DFT results

Formula	Space group	Case	Functional	Remark	Result
rhombohedral Li2NbBiO6 (lithium niobium bismuth oxide)	R3, rhombohedral	-	PBE	-	formation energy -1.86 eV atom⁻¹
ScBiFe2O6	C2/m	-	WC	-	density of states within about 0.2 eV of the Fermi energy 0.521 states/eV per atom; spin polarization near EF -41.97 %; highest spin moment of any atom 1.641 μB
hexagonal CsMgCl3	P63/mmc, hexagonal	ε_biax = -4.5% in the (0001) plane, all other strains zero	PBE	-	average nearest-neighbor distance 2.715 Å; shortest Cl nearest-neighbour distance 2.505 Å; distance from Cl to its farthest first-shell neighbor 2.505 Å
WSSe	-	sheet, -1% biaxial strain in its plane	PBEsol	doubtful	electron affinity χ 4.02 eV
SnSe (tin selenide)	-	nanosheet, with the lattice vectors of GeSe	PET-OMat-S (machine-learned potential)	-	lowest zone-centre optic mode frequency (negative when imaginary) 24.88 1/cm
RbGeI3	P21/m	-	PBEsol	-	electron effective mass 0.49 mₑ
monoclinic MgAlPO5	P21/c, monoclinic	sheared by +1.12% between the [010] and [001] axes	HSE06	-	theoretical smallest valence-to-conduction band gap at the same k-point 7.054 eV
B1 MgO	-	under biaxial strain of +0.8% in the (001) plane	GLLB-SC	-	electron effective mass 0.41 mₑ
orthorhombic Co2Ni3Si10 (cobalt nickel silicide)	Immm, orthorhombic	sheared by +1.5% between the [100] and [001] axes	MS2	-	density of states within about 0.4 eV of the Fermi energy 0.166 states/eV per atom
monoclinic intermetallic NaLiGa8	C2/m, monoclinic	-	PBEsol	-	unit-cell parameter b 4.223 Å; lattice parameter c 8.147 Å; mass per unit volume 5.045 g/cm^3; average nearest-neighbor distance 2.656 Å; conventional unit cell angle β 109.8 °
monoclinic PtP2SnSe6	C2, monoclinic	uniaxial [001] strain of +1%	PBE	-	theoretical VBM–CBM gap 0.60 eV
hexagonal intermetallic CuBi	P63/mmc, hexagonal	uniaxial [1-100] strain of +3.6%	PET-MAD-S 1.6 (machine-learned potential)	without LO-TO splitting	maximum zone-center phonon frequency (no LO-TO splitting) 187 1/cm